{"formula": "gaseous TaH", "case": "name: tantalum monohydride", "xc": "ωB97M-V without VV10//ωB97X-D3(BJ)", "remark": "a ground state's spin is unsure", "dipole moment [D]": 1.45}